DFT results

With HSE06, we obtain for Rb2CrCl2Br2 (space group No. 139) (spins antiparallel between neighbouring (001) planes) a net magnetization of 0.00 Bohr magnetons per atom.
With r²SCAN+rVV10, we obtain for YCo2Mg3 (space group No. 191) a net magnetization of 0.53 Bohr magnetons per atom.
With HSE06, we obtain for Mo2VTe6 (space group No. 12) a net magnetization of 0.22 Bohr magnetons per atom.
Calculations on CoW (space group No. 221) with r2SCAN (remark: not the ground state) yield a net magnetization of 1.16 Bohr magnetons per atom.
Calculations on Ru2IrCo3Ni2 (space group No. 47) (+1.5% biaxial strain parallel to (001)) with OFR2 yield a net magnetization of 0.80 Bohr magnetons per atom.
With r2SCAN, we obtain for TiTaNiAl5 (space group P4/mmm) a net magnetization of 0.17 Bohr magnetons per atom.
Calculations on LaCeCu2Ge2 (space group P-6m2) with LDA yield a net magnetization of 0.11 Bohr magnetons per atom.
Calculations on CoCu2 (space group I4/mmm) with PBEsol yield a net magnetization of 0.52 Bohr magnetons per atom.
Calculations on Mo3MnIr4 (space group Cmmm) (on the lattice of V3MnIr4) with optPBE-vdW yield a net magnetization of 0.24 Bohr magnetons per atom.
With rVV10, we obtain for Sr8Ir4CoCu3 (space group No. 160) a net magnetization of 0.12 Bohr magnetons per atom.
With OFR2, we obtain for CrPt3Se8 (space group No. 12) a net magnetization of 0.23 Bohr magnetons per atom.
With PBEsol, we obtain for Fe2Co2Al3Si (space group No. 123) (remark: doubtful) a net magnetization of 0.11 Bohr magnetons per atom.
With r2SCAN, we obtain for CrCoPt2 (space group No. 123) a net magnetization of 1.29 Bohr magnetons per atom.
With optPBE-vdW, we obtain for Mn2Pd3Ni (space group No. 12) a net magnetization of 1.54 Bohr magnetons per atom.
With HSE12, we obtain for TiPt3Se6Te2 (space group No. 156) (remark: doubtful: the k-mesh, or the interpolation on it, may be too coarse) a net magnetization of 0.01 Bohr magnetons per atom.
With r2SCAN, we obtain for Co2AlGe (space group No. 225) a net magnetization of 0.33 Bohr magnetons per atom.
Calculations on CuAl2O4 (space group Fd-3m) with HSE06 yield a net magnetization of 0.14 Bohr magnetons per atom.
With r2SCAN, we obtain for CoCuAl (space group P3m1) a net magnetization of 0.59 Bohr magnetons per atom.
With PBEsol+SOC, we obtain for FeSeO4 (space group Cmcm) (remark: not the ground state) a net magnetization of 0.61 Bohr magnetons per atom.
Calculations on LiOsBr6 (space group No. 166) (P = 1 GPa) with PBEsol yield a net magnetization of 0.32 Bohr magnetons per atom.
Calculations on Co2Ag (space group No. 140) with PBEsol yield a net magnetization of 1.16 Bohr magnetons per atom.
With r2SCAN, we obtain for YMnFeSi2 (space group No. 22) (P = 6 GPa) a net magnetization of 0.64 Bohr magnetons per atom.
Calculations on Ti3VS6Se2 (space group P3m1) with HSEsol yield a net magnetization of 0.08 Bohr magnetons per atom.
Calculations on EuLi4P3 (space group P4/mmm) with HSE06 yield a net magnetization of 0.81 Bohr magnetons per atom.
Calculations on HfFePd6 (space group No. 123) (-0.8% biaxial strain parallel to (001)) with LDA yield a net magnetization of 0.54 Bohr magnetons per atom.
Calculations on CmSe2 (space group Fm-3m) with HSE06 yield a net magnetization of 2.02 Bohr magnetons per atom.
With LDA, we obtain for D03 Fe3Si (-2.4% axial strain in the [001] direction) a net magnetization of 1.02 Bohr magnetons per atom. In the lab, unstrained Fe3Si (D0_3 (AlFe3 type), Fm-3m) shows a saturation moment per atom of 1.21 μB (6.5 K).
Calculations on Fe3IrN (space group No. 221) with AM05 yield a net magnetization of 1.39 Bohr magnetons per atom.
Calculations on α-NiMoO4 (space group No. 12) ((001) in-plane biaxial strain of +2.4%, no out-of-plane cell relaxation) with HISS yield a net magnetization of 0.33 Bohr magnetons per atom.
With SCAN, we obtain for TiAg (space group No. 227) a net magnetization of 0.91 Bohr magnetons per atom.
With PBEsol, we obtain for NiAl2 (space group No. 225) (using the NiSi2 cell parameters) a net magnetization of 0.00 Bohr magnetons per atom.
With PBEsol+SOC, we obtain for TaIrCo4 (space group No. 216) a net magnetization of 0.85 Bohr magnetons per atom.